Simulation summary

transition-state theory on rev-vdW-DF2//r2SCAN+rVV10 gives the reaction N-H* + Ru(EtCp)(dmpd) → N-Ru(EtCp)* + Hdmpd (Ru(EtCp)(dmpd) = (2,4-dimethylpentadienyl)(ethylcyclopentadienyl)ruthenium) on amorphous Si$_3$N$_4$ surface with 4.3 NH$_2$ nm⁻² and 4.3 NH nm⁻² (1.16 nm² slab cell, gas phase at 10 Pa) (remark: this method missed its lab check on sticking probabilities; crowded by its periodic images; its edge-sharing tetrahedra may be unusually reactive; one patch of a glass that a learned potential made; the saddle may be that of another motion; the slab has a lower form) an Arrhenius activation energy referenced to the adsorbed state at 250 °C of 1.22 eV, a log10[k(250 °C)/s⁻¹] for the adsorbed precursor state reacting of 1.7, a common logarithm of the rate coefficient for the reverse process (per second) at 250 °C of 9.2 and a base-10 logarithm of the per-site forward rate in s⁻¹ at 250 °C, assuming no reverse reaction of -5.3. transition-state theory on rev-vdW-DF2//r2SCAN+rVV10 predicts that the reaction [C2H3O2]* + MoF6 → F* + [C2H3O2]MoF5 at a full inhibitor layer of acetic acid (bound by AcOH + OH* → C2H3O2* + H2O; 3.4 per nm²) on amorphous SiO2 with 4.1 OH per nm² (1.45 nm² cell, gas at 10 Pa) (remark: not checked against measurements; an unconfirmed saddle; one patch of a glass that a learned potential made; the slab has a lower form; with estimated vibrations) has an Arrhenius activation energy referenced to the adsorbed state at 400 °C of 1.36 eV, a log10[k(400 °C)/s⁻¹] for the adsorbed precursor state reacting of 3.1, a common logarithm of the rate coefficient for the reverse process (per second) at 400 °C of 0.3 and a log10 of the reaction probability per impingement at T = 400 °C of -14.2. transition-state theory on optB88-vdW//r2SCAN+rVV10 predicts that the reaction Si(OH)(OtBu)3 → C12H27O4Si* + H* (by C-H scission; Si(OH)(OtBu)3 = tris(tert-butoxy)(hydroxy)silane) on W (110), bare (1.13 nm² slab cell, gas phase at 10 Pa) (remark: r2SCAN+rVV10 missed its lab check on sticking probabilities; crowded by its periodic images; the adsorbed molecule has a nearly broken bond; with estimated vibrations) has an Arrhenius activation energy referenced to the adsorbed state at 250 °C of 0.47 eV and a log10[k(250 °C)/s⁻¹] for the adsorbed precursor state reacting of 8.2.